Relaxed structures from a DFT study of an Al vacancy near the interface of Al2O3 on Al0.25Ga0.75N(0001)

They can include metastable forms and reference structures, such as a clean host or a free molecule. Learned potentials proposed many of the starting structures, and made any amorphous part.

A periodic cell (Al141Ga112H8N150O158, charge +3), relaxed in HSE06:
569
Lattice="11.037 11.47 0 -11.92 11.47 0 -0.3357 -0.4538 23.5157" pbc="T T T"
N -8.431 12.357 0.027
N 3.04 12.357 0.012
N 5.125 14.649 0.041
N -6.343 14.651 0.046
N 2.526 4.001 0.121
N -0.542 4.808 0.084
N -3.647 5.499 0.062
N 0.797 10.096 0.061
N 8.265 13.872 0.133
N 2.082 15.468 0.117
N -0.976 16.265 0.115
N -4.084 16.966 0.075
N 0.354 21.556 0.075
N 0.353 1.68 0.23
N 4.707 6.295 0.196
N -4.561 8.594 0.188
N 6.909 8.592 0.187
N -7.531 9.324 0.249
N 3.939 9.332 0.249
N -0.091 13.155 0.198
N -3.201 13.87 0.155
N 4.265 17.759 0.203
N 1.729 7.092 0.265
N -1.443 7.852 0.319
N -2.367 10.925 0.327
N 9.106 10.921 0.337
N -5.385 11.631 0.316
N 6.078 11.633 0.307
N 1.29 18.546 0.281
N -1.887 19.31 0.328
Ga -1.032 3.032 0.695
Ga -8.907 10.61 0.724
Ga 2.558 10.628 0.748
Al -6.734 12.93 0.704
Al 4.717 12.932 0.715
Ga 1.734 13.649 0.713
Ga -9.728 13.656 0.695
Ga -1.448 14.475 0.743
Ga -4.571 15.188 0.678
Ga 6.888 15.197 0.664
Ga -7.593 15.943 0.739
Ga 1.204 5.273 0.757
Ga -1.921 6.014 0.782
Ga -4.948 6.766 0.771
Al 3.48 7.579 0.831
Ga 0.347 8.362 0.839
Al 5.651 9.838 0.849
Ga -0.526 11.343 0.799
Al 7.816 12.198 0.847
Ga 3.87 15.933 0.756
Ga 0.775 16.715 0.795
Ga -2.355 17.462 0.8
Ga -5.389 18.233 0.769
Al 3.044 19.037 0.838
Ga -0.093 19.802 0.83
Ga -0.976 22.794 0.788
Ga -2.816 9.098 0.888
Ga 8.65 9.078 0.877
Al -5.813 9.833 0.852
Al -3.636 12.189 0.875
N -1.003 3.002 2.657
N 4.324 4.5 2.712
N 1.222 5.324 2.723
N -1.885 6.027 2.742
N -4.967 6.801 2.732
N 6.515 6.797 2.734
N 3.39 7.562 2.726
N -5.824 9.891 2.748
N 5.648 9.891 2.742
N -8.922 10.651 2.703
N 2.541 10.67 2.715
N -0.538 11.375 2.746
N 7.769 12.162 2.734
N -6.739 12.864 2.661
N 4.713 12.867 2.667
N -9.766 13.648 2.742
N 1.699 13.64 2.695
N -1.414 14.441 2.703
N -4.528 15.196 2.689
N 6.935 15.206 2.67
N 3.86 15.961 2.722
N 2.948 19.027 2.734
N 0.382 8.315 2.784
N -2.762 9.096 2.809
N 8.706 9.073 2.806
N 10.929 11.359 2.788
N -3.682 12.154 2.758
N 0.788 16.768 2.757
N -2.317 17.481 2.764
N -0.058 19.761 2.788
Ga 0.306 1.743 3.2
Ga 2.554 4.051 3.259
Ga -0.549 4.778 3.343
Ga -3.658 5.506 3.343
Ga 4.747 6.297 3.337
Ga -7.598 9.345 3.333
Ga 3.852 9.371 3.333
Ga 9.081 10.875 3.304
Al -5.408 11.649 3.325
Al 6.029 11.657 3.32
Al -8.442 12.369 3.257
Al 2.985 12.402 3.324
Ga -0.085 13.168 3.345
Ga -3.188 13.946 3.343
Ga 8.257 13.961 3.317
Ga -6.28 14.668 3.301
Ga 5.181 14.667 3.305
Ga 2.099 15.439 3.333
Ga -4.096 16.97 3.347
Ga 4.308 17.744 3.34
Ga 0.396 21.543 3.321
Al 1.669 7.064 3.355
Ga -1.42 7.814 3.367
Ga -4.525 8.573 3.392
Ga 6.927 8.573 3.39
Ga 0.799 10.122 3.386
Ga -2.316 10.89 3.381
Ga -0.979 16.211 3.37
Al 1.238 18.497 3.363
Ga -1.865 19.264 3.366
N 0.281 1.749 5.237
N -5.405 11.648 5.237
N 6.068 11.648 5.228
N -8.503 12.34 5.222
N 2.953 12.367 5.246
N -2.714 2.472 5.269
N 2.54 4.009 5.267
N -0.554 4.723 5.293
N -3.671 5.541 5.302
N -6.689 6.31 5.305
N 4.785 6.312 5.305
N 1.659 7.039 5.261
N -1.45 7.841 5.321
N -4.494 8.56 5.35
N -7.647 9.384 5.301
N 3.832 9.386 5.291
N -10.656 10.127 5.338
N 0.818 10.13 5.335
N -2.311 10.84 5.339
N 9.137 10.838 5.321
N -0.138 13.193 5.308
N -3.146 13.947 5.31
N -6.288 14.681 5.276
N 5.197 14.684 5.269
N 2.096 15.444 5.291
N -1.002 16.177 5.337
N -4.116 17.012 5.31
N 1.215 18.507 5.273
N -1.89 19.312 5.332
Ga 2.103 2.203 5.394
N 6.98 8.562 5.351
Ga 10.916 11.392 5.435
Al -1.022 3.005 5.929
Ga -4.074 3.736 5.914
Ga 4.328 4.514 5.874
Ga 1.189 5.278 5.931
Ga -1.883 6.034 5.916
Al -4.949 6.8 5.9
Al 6.523 6.802 5.893
Ga -8.048 7.563 5.899
Ga 3.417 7.587 5.904
Ga 0.335 8.336 5.923
Al -2.744 9.087 5.921
Al 8.719 9.07 5.906
Ga -5.835 9.861 5.895
Ga 5.616 9.87 5.899
Al -8.923 10.617 5.899
Al 2.541 10.633 5.914
Ga -3.626 12.15 5.911
Ga 7.811 12.179 5.892
Ga -6.725 12.902 5.879
Ga 4.715 12.905 5.883
Ga 1.645 13.659 5.936
Al -1.421 14.425 5.94
Ga -4.504 15.201 5.909
Ga 3.872 15.969 5.881
Ga 0.774 16.707 5.934
Ga -2.323 17.485 5.915
Ga -0.106 19.774 5.917
Ga -0.535 11.391 5.953
N -1.072 3.012 7.765
N 4.264 4.485 7.822
N -4.947 6.805 7.791
N 6.531 6.794 7.787
N -2.725 9.106 7.82
N 8.754 9.091 7.812
N -5.878 9.88 7.85
N -8.906 10.586 7.828
N 2.563 10.606 7.817
N -6.769 12.914 7.843
N 4.699 12.922 7.837
N 3.819 15.96 7.825
N -4.056 3.692 7.867
N 1.236 5.247 7.907
N -1.866 6.034 7.855
N -8.052 7.603 7.862
N 3.429 7.619 7.861
N 0.339 8.328 7.873
N 5.582 9.876 7.853
N -0.502 11.424 7.913
N -3.629 12.181 7.875
N 7.825 12.185 7.86
N 1.608 13.693 7.916
N -1.429 14.377 7.855
N -4.495 15.165 7.868
N 0.8 16.675 7.915
N -2.304 17.486 7.862
N -0.096 19.773 7.88
N 1.763 2.306 8.106
N 0.804 1.722 8.203
Ga -6.705 6.271 8.414
Ga 4.761 6.319 8.417
Ga -4.494 8.603 8.438
Ga 6.912 8.585 8.438
Ga 5.182 14.706 8.439
Al -2.697 2.47 8.464
Ga -0.607 4.7 8.506
Ga -3.632 5.515 8.462
Ga 1.66 7.092 8.51
Ga -1.424 7.797 8.507
Al -7.54 9.302 8.469
Al 3.844 9.38 8.465
Ga 0.803 10.102 8.533
Ga -2.273 10.882 8.501
Ga -5.363 11.646 8.509
Ga 5.996 11.676 8.503
Ga 2.938 12.39 8.507
Al -0.116 13.158 8.543
Al -3.169 13.92 8.463
Ga -6.288 14.712 8.462
Al 2.131 15.421 8.479
Ga -1.021 16.176 8.511
Ga -4.079 16.984 8.473
Ga 1.259 18.443 8.514
Ga -1.871 19.243 8.533
Al 2.605 4.209 8.567
Ga 8.839 10.799 8.611
Ga -10.384 9.792 8.72
Ga -8.271 12.161 8.678
N -6.706 6.273 10.331
N 4.765 6.269 10.332
N -3.146 13.937 10.345
N -2.697 2.453 10.35
N 2.644 3.969 10.403
N -3.667 5.53 10.412
N -4.541 8.698 10.368
N 6.945 8.699 10.365
N -7.627 9.41 10.355
N 3.856 9.407 10.359
N -2.263 10.88 10.445
N 9.236 10.862 10.43
N -6.318 14.738 10.386
N 5.164 14.735 10.371
N 2.212 15.444 10.388
N -4.111 17.005 10.417
N -0.61 4.682 10.474
N 1.691 7.023 10.474
N -1.417 7.754 10.452
N 0.85 10.04 10.495
N -5.463 11.675 10.46
N 6.023 11.675 10.456
N -8.534 12.352 10.528
N 2.926 12.356 10.474
N -0.139 13.15 10.493
N -1.046 16.165 10.479
N 1.251 18.489 10.478
N -1.854 19.219 10.464
N -10.606 10.014 10.555
N 0.309 1.639 10.763
Ga -4.068 3.709 10.918
Ga 1.197 5.207 10.916
Ga -4.507 15.185 10.932
Ga 0.794 16.648 10.907
Al 4.389 4.56 11.019
Ga -4.967 6.859 10.966
Ga 6.501 6.86 10.973
Ga -7.976 7.574 10.984
Ga 3.489 7.597 10.98
Ga -2.725 9.102 11.008
Ga 8.75 9.08 11.035
Al -5.871 9.902 11.003
Al 5.588 9.908 10.997
Ga 4.674 12.987 11.033
Al 3.947 16.022 10.992
Ga 2.042 2.22 11.148
Al -1.001 2.898 11.071
Al 2.551 10.597 11.11
Ga -3.624 12.152 11.066
Ga 7.832 12.178 11.082
Ga -6.755 12.996 11.096
Ga 1.642 13.691 11.074
Al -1.461 14.394 11.052
Ga -1.941 6 11.181
Ga 0.334 8.257 11.154
Al -8.9 10.579 11.187
Ga -11.965 11.324 11.249
Ga -0.497 11.282 11.189
Ga -2.385 17.461 11.193
Ga -0.113 19.676 11.212
H 7.92 12.055 12.609
H -3.637 12.165 12.603
O 1.161 5.005 12.731
O -4.873 7.367 12.72
O 6.608 7.362 12.721
O -6.17 9.921 12.731
O 5.325 9.913 12.73
O 6.895 14.814 12.745
O 4.308 16.232 12.75
O 0.723 16.45 12.728
O -7.599 7.481 12.777
O 3.884 7.474 12.772
O -2.402 8.959 12.824
O 4.295 13.491 12.842
O -4.582 14.838 12.756
O -7.175 16.233 12.767
O -2.843 20.416 12.835
O -1.098 3.032 12.903
O -8.887 10.775 12.944
O 2.588 10.777 12.899
O -7.165 13.495 12.876
O -1.517 14.445 12.872
O -2.477 6.111 13.011
O 0.242 7.874 13.046
O -0.24 10.726 12.988
O 1.436 13.891 12.989
O -2.917 17.578 13.013
O -0.665 22.127 13.007
O 1.927 2.483 13.052
O -0.195 19.311 13.072
Al -3.314 7.649 13.567
Al 5.255 14.846 13.633
Al -3.762 19.11 13.581
Al 0.5 3.582 13.692
Al -6.148 8.3 13.709
Al 5.324 8.303 13.704
Al -6.213 14.864 13.661
Al 0.069 15.022 13.678
Al -2.723 2.875 13.777
Al 3.996 6.044 13.814
Al 0.841 6.382 13.804
Al 4.154 10.747 13.846
Al -3.163 14.321 13.77
Al 3.572 17.506 13.804
Al 0.415 17.816 13.816
Al -7.311 10.746 13.878
Al -0.898 9.191 13.957
Al -8.574 13.638 14.04
Al 2.886 13.626 13.988
Al -1.341 20.637 13.993
Al -10.344 11.131 14.224
Al 1.143 11.145 14.189
O -0.358 5.359 14.607
O -3.214 12.742 14.618
O 8.256 12.75 14.608
O -0.803 16.805 14.596
O 2.417 6.17 14.664
O 1.993 17.627 14.656
Al -2.141 5.711 14.807
O -4.503 8.571 14.756
O 6.976 8.565 14.758
O -6.353 11.877 14.835
O 5.12 11.874 14.815
O 3.721 14.992 14.843
Al -2.576 17.173 14.809
O -6.359 6.789 14.912
O 5.118 6.786 14.912
O -7.222 9.307 14.883
O 4.247 9.31 14.87
O -7.732 15.007 14.871
O -1.877 7.604 14.989
O -8.792 12.134 15.008
O 2.682 12.133 14.976
O -2.306 19.073 14.99
O 0.446 0.789 15.074
O -2.449 3.966 15.082
O 0.746 9.638 15.119
O -1.992 10.197 15.117
O 9.481 10.194 15.126
O 0.016 12.266 15.072
O -5.195 14.381 15.094
O 6.271 14.388 15.082
O -2.882 15.426 15.065
O 0.308 21.092 15.144
Al -1.737 11.917 15.265
Al 9.725 11.919 15.268
O 0.836 3.352 15.422
Al 6.617 12.559 15.437
O 0.418 14.818 15.407
O -3.95 5.861 15.535
Al -4.849 12.553 15.453
O -4.387 17.328 15.526
Al -3.459 9.547 15.845
Al 8.009 9.548 15.852
Al -4.956 7.246 16.016
Al 6.518 7.241 16.016
Al -3.973 4.148 16.195
Al -4.402 15.615 16.197
Al -0.123 4.742 16.344
Al -0.549 16.211 16.335
Al 2.358 6.347 16.436
O -4.19 11.016 16.418
O 7.285 11.021 16.413
Al -7.379 12.221 16.38
Al 4.091 12.22 16.356
Al 1.933 17.815 16.427
Al 0.547 1.933 16.569
Al -7.438 9.027 16.573
Al 4.032 9.029 16.561
Al 0.118 13.402 16.564
Al -7.552 15.333 16.615
Al 3.915 15.322 16.59
O -8.947 8.094 16.745
O 2.517 8.1 16.734
O -1.169 1.295 16.783
O -1.728 5.694 16.827
Al 0.989 9.107 16.773
O -1.6 12.766 16.779
O -2.165 17.163 16.822
O 0.305 17.63 16.84
Al 0.554 20.553 16.792
O 0.744 6.138 16.883
Al -1.831 7.472 16.919
Al -2.27 18.941 16.922
O -3.487 8.178 16.982
O 5.721 12.813 17.034
O -3.927 19.642 16.982
O -5.751 12.809 17.05
O -8.094 13.733 17.14
O 3.376 13.726 17.125
O -6.161 7.943 17.232
O 5.312 7.943 17.225
O -5.975 15.897 17.242
O 5.49 15.888 17.229
O 3.275 5.113 17.305
O -0.672 8.777 17.304
O -7.514 10.658 17.314
O 3.962 10.66 17.299
O 2.829 16.572 17.296
O -1.112 20.243 17.314
O -0.208 3.417 17.573
O -0.637 14.89 17.561
O -2.988 3.709 17.684
O -3.419 15.18 17.679
Al -4.743 11.757 17.944
Al 6.725 11.764 17.935
Al -1.869 2.39 17.965
O -10.404 12.802 18.009
O 1.078 12.806 18.006
Al -2.3 13.86 17.958
O -9.911 9.797 18.372
O 1.566 9.808 18.358
Al -2.402 5.25 18.569
Al -2.835 16.716 18.57
O -3.423 12.581 18.656
O 8.049 12.575 18.659
Al -8.668 13.7 18.811
Al 2.807 13.699 18.799
O -1.753 7.105 18.866
Al 5.063 7.587 18.948
O -2.193 18.579 18.871
Al -6.41 7.583 18.953
Al -1.193 9.225 18.973
Al 5.441 16.018 19.048
Al -1.639 20.683 18.981
O -5.571 10.708 19.099
O 5.904 10.71 19.089
Al -10.398 11.381 19.104
Al 1.084 11.386 19.102
Al -6.03 16.022 19.063
O 2.105 3.59 19.235
Al 2.923 5.223 19.249
O -2.791 10.023 19.225
O 8.687 10.017 19.237
Al -7.387 10.569 19.223
Al 4.085 10.573 19.214
O -0.63 10.934 19.179
O 1.661 15.062 19.226
Al 2.484 16.687 19.248
O -1.073 22.394 19.189
Al 0.276 3.355 19.346
O 4.647 5.925 19.321
O -7.735 8.732 19.283
O 3.74 8.736 19.267
Al -0.162 14.834 19.344
O 4.202 17.392 19.309
O 1.683 6.566 19.361
O 1.236 18.033 19.355
O -0.925 2.059 19.491
O -0.844 4.835 19.533
Al 1.941 8.371 19.523
O -8.525 11.993 19.483
O 2.955 11.995 19.472
O -1.361 13.537 19.486
O -7.139 14.668 19.532
O 4.332 14.668 19.521
O -1.278 16.312 19.515
Al 1.504 19.833 19.533
O -3.962 5.128 19.576
Al -2.07 11.869 19.571
Al 9.405 11.86 19.57
O -4.392 16.593 19.584
Al -0.183 6.581 19.693
Al -4.366 9.604 19.731
Al 7.104 9.61 19.73
Al -0.626 18.043 19.703
O -4.987 8.016 19.816
O 6.489 8.019 19.813
O 0.115 8.435 19.951
O -0.328 19.901 19.969
O -10.341 11.121 21.03
O 1.139 11.125 21.017
O 0.538 3.515 21.228
O 3.035 5.04 21.18
O -7.496 10.53 21.201
O 3.981 10.533 21.192
O -5.216 13.468 21.229
O 6.249 13.458 21.214
O 0.098 14.994 21.226
O 2.592 16.512 21.177
O 2.04 8.588 21.344
O -2.634 12.002 21.295
O 8.843 11.996 21.298
O -9.436 8.584 21.355
O -8.517 13.669 21.44
O 2.958 13.672 21.43
Al -6.702 14.326 21.4
Al 4.766 14.322 21.395
O -6.134 16.146 21.425
O 5.339 16.141 21.422
O -2.566 3.764 21.468
Al -3.904 5.047 21.503
O -0.663 6.301 21.457
O -4.248 9.674 21.503
O 7.224 9.674 21.505
Al -8.738 11.843 21.531
Al 2.736 11.846 21.539
O -2.997 15.236 21.483
Al -4.337 16.513 21.51
O -1.11 17.759 21.467
O -3.466 6.841 21.608
O -6.657 7.552 21.604
O 4.814 7.562 21.601
O -1.458 9.203 21.623
Al 0.469 9.521 21.622
O -3.914 18.311 21.615
O -1.903 20.666 21.642
Al 0.025 20.981 21.618
Al 2.234 3.553 21.734
Al -0.904 4.475 21.662
Al 6.612 7.991 21.748
Al 7.868 13.508 21.747
Al 1.792 15.023 21.743
Al -1.337 15.932 21.703
Al 4.463 5.817 21.836
Al -4.857 7.99 21.753
Al -3.597 13.507 21.769
Al 4.02 17.277 21.846
Al -7.807 8.914 21.89
Al 3.661 8.926 21.893
Al -1.856 7.466 22.005
Al -2.735 10.396 22.02
Al 8.736 10.392 22.02
Al -2.304 18.925 22.011
H 0.022 1.191 22.725
H -0.434 12.68 22.694
H 1.365 6.679 22.762
H -5.683 11.149 22.808
H 5.755 11.158 22.798
H 0.929 18.11 22.777
